amorphous SiO2 structure of typical density obtained via bond-switching moves, one HF molecule, at one cell's bottleneck, in a ring of 8 Si and 8 O atoms, centred 2.02 Å from the nearest atom of the undisturbed glass, closest contact H to O 1.50 Å
functional: r²SCAN+rVV10
remark: the glass is a bond-switching model
diffusion jump length λ: 2.9 Å
maximum displacement of any glass atom between the initial and final states of the hop: 0.5 Å
saddle-point energy of that single hop relative to its higher-energy endpoint (lower-precision settings): 0.09 eV
migration energy Em for that individual jump from its deeper side, computed with coarser settings: 0.58 eV

boron-doped amorphous silica (4 B per 15 Si, Si30B8O72 supercell), one N2 molecule, at one cell's bottleneck, in a ring of 6 Si, 2 B and 8 O atoms, centred 2.04 Å from the nearest atom of the undisturbed glass, closest contact N to O 2.47 Å
functional: r²SCAN+rVV10
remark: the glass is a bond-switching model
diffusion jump length λ: 10.5 Å
maximum displacement of any glass atom between the initial and final states of the hop: 0.0 Å
saddle-point energy of that single hop relative to its higher-energy endpoint (lower-precision settings): 1.32 eV
migration energy Em for that individual jump from its deeper side, computed with coarser settings: 1.32 eV